Simulation summary

| Compound | Case | Functional | Remark | Ideal tensile strength change Δσ_max/σ_max(clean GB) [%] |
|---|---|---|---|---|
| substitutionally Ag-doped Σ5 (210)[001] symmetric tilt GB in fcc Cu | 0 K tensile test normal to the grain boundary with no lateral cell relaxation, one Ag atom for every 0.14 nm² of boundary, 30-site bicrystal model measuring 3.6 Å in its narrowest direction with a boundary every 12 Å | RPBE | not checked against measurements | -23.7 |